Formula; Case; Functional; Remark; ¹⁷O quadrupolar coupling constant C_Q [MHz]
amorphous InGaZnO4 (cooled at 3 K/ps); "O atom (bonded to 2 In and 1 Zn; 3.97 Å from the defect) at interstitial H (charge -1; as H on metal; nearest metals Zn at 1.6 Å, Ga at 2.0 Å, Zn at 2.2 Å, Zn at 2.8 Å and Ga at 2.9 Å)"; HSE06 on r²SCAN geometries; "such values missed their lab check; a learned potential made the glass; usually not the lowest form at this charge"; 4.51